Simulation summary

At the HSE06 hybrid DFT level, the Y–W complex (Y_Hf–W_Hf) in HfZrO₄ (Pc) (polar orthorhombic phase, Hf and Zr in alternate (001) planes, charge -1, spin 1, about C1 symmetry, nucleus: W with 7 O at 2.03 to 2.29 Å, part of the defect and with the most spin) (remark: transition-metal guests' couplings missed their lab check; much of the isotropic part may be the PAW potential's error; the PAW potential made test molecules' isotropic parts too large; the orbital term is left out, and may be large; the isotropic part lacks core polarization; in a test radical the isotropic part was over 25% off the all-electron value) shows a principal ¹⁸³W hyperfine coupling constant (smallest in magnitude) of -162 MHz, a ¹⁸³W A-tensor principal component with the second-largest absolute value of -189 MHz and a tungsten-183 hyperfine interaction tensor eigenvalue of greatest magnitude of -192 MHz.